Computed values

diamond cubic Si, carbon–boron defect pair (Cᵢ–B_{Si}), charge 0, spin 1/2, about C2v symmetry, nucleus: Si with 4 Si at 2.34 to 2.36 Å, 6.57 Å from the atom with the most spin, mean of 4 alike
functional: DD-PBE0 on HSE06 geometries
remark: rough, as it's sensitive to the k-mesh; the isotropic part lacks core polarization
Fermi-contact hyperfine coupling a for silicon-29: -5.75 MHz
anisotropic ²⁹Si hyperfine constant b (A∥ = a + 2b): -0.41 MHz

β-Si₃N₄, vacancy–carbon defect pair (VN–CSi), charge 0, spin 1/2, on the N site with 3 Si at a mean 1.73 Å, about Cs symmetry, nucleus: Si with 4 N at 1.73 to 1.74 Å, 5.17 Å from the atom with the most spin, mean of 2 alike
functional: r2SCAN on HSE06 geometries
remark: the isotropic part lacks core polarization
Fermi-contact hyperfine coupling a for silicon-29: -6.48 MHz
anisotropic ²⁹Si hyperfine constant b (A∥ = a + 2b): -0.40 MHz

4H-SiC, boron substitutional on carbon (BC), 4H polytype, charge +1, spin 1, on the quasi-cubic site of C, about Cs symmetry, nucleus: Si with 4 C at 1.88 to 1.90 Å, 3.21 Å from the atom with the most spin
functional: r2SCAN on HSE06 geometries
remark: the ground state is unsure; the isotropic part lacks core polarization
Fermi-contact hyperfine coupling a for silicon-29: 4.47 MHz
anisotropic ²⁹Si hyperfine constant b (A∥ = a + 2b): 0.55 MHz

Si₂N₂O (space group Cmc2₁), aluminum substitutional on silicon (AlSi), charge +1, spin 1, about C1 symmetry, nucleus: Si with 1 O at 1.61 Å and 3 N at 1.70 to 1.76 Å, 1.76 Å from the atom with the most spin
functional: HSE06
remark: the isotropic part lacks core polarization
Fermi-contact hyperfine coupling a for silicon-29: 12.7 MHz
anisotropic ²⁹Si hyperfine constant b (A∥ = a + 2b): -0.24 MHz

alpha-quartz SiO₂ (space group P3₂21), boron substitutional on silicon (BSi), charge 0, spin 1/2, about C1 symmetry, nucleus: Si with 4 O at 1.60 to 1.66 Å, 1.66 Å from the atom with the most spin
functional: DD-PBE0 on HSE06 geometries
remark: the isotropic part lacks core polarization
Fermi-contact hyperfine coupling a for silicon-29: 41.5 MHz
anisotropic ²⁹Si hyperfine constant b (A∥ = a + 2b): -0.74 MHz